PBEsol run on PdHg2Zn (space group Pmm2), +1.5% biaxial strain in the (001) plane (remark: doubtful) finished: E_strain = 1.846 meV atom⁻¹
PBEsol run on InS, sheet, +3% uniaxial strain along a shortest lattice vector finished: computed energy gap = 1.70 eV
GFN1-xTB (tight binding) run on rock-salt AgBr, +1% biaxial strain in the (111) plane, other dimensions held finished: frequency of the lowest Γ-point optical mode (negative values denote imaginary frequencies) = 53.51 cm^-1
PBE run on orthorhombic Nb2O5 (space group Cmmm, No. 65), +2.4% uniaxial strain along [100], other dimensions held finished: mean nearest-neighbour distance = 1.960 angstrom, shortest center-to-vertex distance in the Nb coordination polyhedron = 1.925 angstrom, d_max from Nb to its first coordination shell = 2.247 angstrom
PET-OMat-S+D3(BJ) (machine-learned potential) run on monoclinic AlGaInN3 (space group C2/m, No. 12) finished: B_0 = 193 GPa
Tersoff (force field) run on orthorhombic ordered Si0.5Ge0.5 (space group Pmm2, No. 25), +1.5% biaxial strain in the (001) plane finished: frequency of the lowest Γ-point optical mode (negative values denote imaginary frequencies) = 88.91 cm^-1
PBEsol run on tetragonal BCNd (space group I4mm, No. 107), on the lattice of LaBC finished: mean nearest-neighbour distance = 1.795 angstrom, average Nd-site bond length (10 nearest neighbors) = 2.861 angstrom
LDA run on TaWMo3Cu (space group R3m) finished: DOS near E_F (about ±0.2 eV) = 0.709 states/eV per atom
GFN1-xTB (tight binding) run on monoclinic Mo2S4Se2W (space group Cm, No. 8) finished: hole conductivity effective mass (directional harmonic mean) = 1.256 m_0
r2SCAN+D3(BJ) run on rhombohedral O3SiZn (space group R3m, No. 160) finished: computed energy gap = 0.00 eV
r2SCAN run on orthorhombic AlAs2Ga2Sb (space group Imm2, No. 44), -0.75% uniaxial strain along [100] (remark: without LO-TO splitting) finished: ω_max(Γ) = 364 cm^-1
GFN1-xTB (tight binding) run on wurtzite CSi, -1% uniaxial strain along [0001] finished: E_strain = 1.596 meV atom⁻¹, uniaxial stress (+ tensile, − compressive) = -4.524 GPa
PBE+U run on orthorhombic F5Mn2O15V8 (space group Amm2, No. 38) finished: formation energy = -2.57 eV/atom
r2SCAN run on Nb4TiN5 (space group I4/mmm), +0.5% biaxial strain in the (100) plane finished: lattice parameter c = 22.27 angstrom, calculated density = 7.690 g/cm³, mean nearest-neighbour distance = 2.152 angstrom, shortest center-to-vertex distance in the N coordination polyhedron = 2.055 angstrom, d_max from N to its first coordination shell = 2.295 angstrom, ε_⊥ (normal to the (100) plane) = -0.409 %
RPBE run on monoclinic Ge3Ni2Pt2Si (space group Pm, No. 6), +0.5% uniaxial strain along [001] finished: DOS near E_F (about ±0.2 eV) = 0.365 states/eV per atom
vdW-DF-C09 run on monoclinic HfO6RuSr2 (space group C2/m, No. 12) finished: formation energy = -2.95 eV/atom